According to DFT-r2SCAN, S substituting for Si at the tetragonal MoSi2(110)/Ta-terminated WC-type TaN(0001) coincidence interface (1 solute per 0.71 nm², 4:9 surface unit cell match, twist angle 0.1°, TaN strain 2.8% and 2.5%) (remark: not checked against measurements; an idealized interface, with no sites tried inside the TaN; the host has moments that may be an artifact; the conductor would break within itself first) has a surface segregation energy from a substitutional site in bulk MoSi2 to the TaN fracture surface (negative if favorable) of -4.84 eV.